First-principles data

With harmonic transition-state theory on RPBE//rev-vdW-DF2, we obtain for the reaction HCOOH* → HCO* + OH* on Rh(211) precovered with 1.7 (MeCp) per nm² (simulation cell of 1.78 nm² in the surface plane) (remark: the layer has a lower arrangement that the search missed) a log10 k_f(200 °C) in s⁻¹ of 8.2, a log10 k_f(300 °C) in s⁻¹ of 9.1 and a log10 k_f(400 °C) in s⁻¹ of 9.7.
With harmonic transition-state theory on r2SCAN+rVV10//rev-vdW-DF2, we obtain for the reaction Ru(dmpd)2* → Ru(CH3C(CH)CHC(CH2)CH3)(dmpd)* + H* on Ru(0001) precovered with 7.5 O per nm² (1.59 nm² cell, dmpd: 2,4-dimethylpentadienyl) (remark: the same calculation in rev-vdW-DF2 missed its lab check on clean surfaces' barriers; may be too fast, as any rise to the separated fragments isn't counted) a log10 k_f(200 °C) in s⁻¹ of 12.9, a log10 k_f(300 °C) in s⁻¹ of 13.0 and a log10 k_f(400 °C) in s⁻¹ of 13.1.
Calculations on adsorbed CH3OH splitting into adsorbed CH3 and OH on Ir(211) predosed with 1.6 (Cp) per nm² (simulation cell of 1.82 nm² in the surface plane) with harmonic transition-state theory on r2SCAN+rVV10//rev-vdW-DF2 (remark: the same calculation in rev-vdW-DF2 missed its lab check on clean surfaces' barriers) yield a log10 k_f(200 °C) in s⁻¹ of -3.0, a log10 k_f(300 °C) in s⁻¹ of -0.2, a log10 k_f(400 °C) in s⁻¹ of 1.7, a log10 of the reverse rate coefficient in s⁻¹ per surface site at 300 °C, for unit coverages of the reacting species of -12.2 and a base-10 logarithm of the reaction probability per incident gas molecule at 300 °C, if not blocked by the layer of -8.6.
With harmonic transition-state theory on optB88-vdW//rev-vdW-DF2, we obtain for the reaction MoCp(CO)2(NO)* → MoCp(CO)2* + NO* on Mo(110) precovered with 11.4 O per nm² (1.75 nm² cell) (remark: the same calculation in rev-vdW-DF2 missed its lab check on clean surfaces' barriers; the layer rearranges into a higher form than its reference, and a lower one may exist; the layer has a lower arrangement that the search missed; may be too fast, as any rise to the separated fragments isn't counted) a log10 k_f(200 °C) in s⁻¹ of 4.1, a log10 k_f(300 °C) in s⁻¹ of 5.8 and a log10 k_f(400 °C) in s⁻¹ of 7.0.
With harmonic transition-state theory on optB88-vdW//rev-vdW-DF2, we obtain for the reaction AlH(CH3)2* → Al(CH3)2* + H* on Al/Ni-terminated NiAl(110) precovered with 1.2 iPr-amd per nm² (1.64 nm² cell, iPr-amd: N,N'-diisopropylacetamidinate) (remark: the same calculation in rev-vdW-DF2 missed its lab check on clean surfaces' barriers) a log10 k_f(200 °C) in s⁻¹ of 12.4, a log10 k_f(300 °C) in s⁻¹ of 12.5, a log10 k_f(400 °C) in s⁻¹ of 12.6, a log10 of the reverse rate coefficient in s⁻¹ per surface site at 300 °C, for unit coverages of the reacting species of 11.2 and a base-10 logarithm of the reaction probability per incident gas molecule at 300 °C, if not blocked by the layer of 0.0.
Calculations on the reaction Ni(CH2CHCH2)(Cp)* → Ni(Cp)* + CH2CHCH2* on Ni/Si-terminated NiSi(111) precovered with 3.5 CH3 per nm² (simulation cell of 1.16 nm² in the surface plane) with harmonic transition-state theory on r2SCAN+rVV10//rev-vdW-DF2 (remark: the same calculation in rev-vdW-DF2 missed its lab check on clean surfaces' barriers; the layer rearranges into a higher form than its reference, and a lower one may exist; DFT didn't follow the whole path; may be too fast, as any rise to the separated fragments isn't counted) yield a log10 k_f(200 °C) in s⁻¹ of 7.7, a log10 k_f(300 °C) in s⁻¹ of 8.7, a log10 k_f(400 °C) in s⁻¹ of 9.4 and a base-10 logarithm of the reaction probability per incident gas molecule at 300 °C, if not blocked by the layer of -0.1.